Simulation summary

compound & symmetry & case & method & remark & result \\
\hline
La$_{2}$BaSe$_{3}$ & P$\bar{3}$m1 & $\mathrm{S_{Se}}$ (next to 3 Ba and 3 La), 1 in 12 & PBEsol & - & DOS within ~0.4 eV of E$_{F}$ 0.465 states/eV per atom \\
Cu$_{4}$Y & I4/mmm & (001) slab, 4.4 Å film & HISS & - & theoretical bandgap 0.00 eV \\
Mn$_{2}$Ge & I4/mmm & (001) slab, 6.1 Å film & LDA & - & work function φ 4.56 eV \\
AgBSe$_{2}$ & I$\bar{4}$2d & (110) slab, 6.0 Å film & TM & - & ionization potential (IP) 5.50 eV \\
YSeF & P4/nmm & neutral Y vacancy, 24-atom cell & LDA & doubtful & M$_{tot}$ per cell 0.000 μB; max. atomic spin moment m$_{s}$ 0.000 μB \\
Ga$_{2}$CuPtCa & P4/nmm & (100) slab, 8.5 Å film & PET-OMat-S (machine-learned potential) & - & E$_{surf}$ 0.88 J m⁻² \\
Lu$_{3}$YCa$_{2}$O$_{8}$ & Cm & - & MACE-MPA-0 (machine-learned potential) & - & transverse acoustic velocity v$_{T}$ in polycrystalline form 2.743 km s⁻¹; Θ$_{D}$ (elastic) 382.2 K \\
RbLiSnCl6 & P312 & (11-20) surface, 13.0 Å film & HSE06 & - & theoretical bandgap 2.91 eV \\
SrLaSi3 & Cmcm & neutral Si vacancy (site 2 of 3), 30-atom cell, from the pure elements & OFR2 & doubtful: it includes the strain energy of another functional's geometry & defect formation enthalpy ΔH$_{f}$ 0.11 eV \\
MgSr$_{5}$ & P$\bar{6}$2m & (10$\bar{1}$0) slab, 18.2 Å film & BLYP & - & E$_{surf}$ 0.41 J m⁻² \\
V7Cr & I4/mmm & - & OFR2 & doubtful: it includes the strain energy of another functional's geometry & enthalpy of formation -0.01 eV atom⁻¹ \\
V4CrCo & P4/mmm & neutral Co-on-Cr antisite, 24-atom cell & PBEsol & - & DOS within ~0.4 eV of E$_{F}$ 1.096 states/eV per atom \\
Sn2Ge2S6SeTe & Cm & - & r2SCAN & - & enthalpy of mixing ΔH$_{mix}$ from the R3m end members Sn$_{4}$S$_{6}$SeTe and Ge$_{4}$S$_{6}$SeTe 8.905 meV/atom \\
Zn$_{2}$Pb$_{3}$S$_{5}$ & C2/m & - & MACE-MPA-0 (machine-learned potential) & - & enthalpy of formation -0.50 eV atom⁻¹ \\
Cu3Si & P63/mmc & (0001) surface, 8.1 Å film & r2SCAN & - & E$_{surf}$ 1.22 J m⁻² \\
ilmenite-type magnesium metasilicate & - & $\mathrm{Au_{Si}}$, 1 in 8 & MACE-MPA-0 (machine-learned potential) & doubtful & substitutional energy 9.71 eV \\